stannite-type ZnAg<sub>2</sub>GeSe<sub>4</sub>
functional: HSE06
V/N: 25 Å³/atom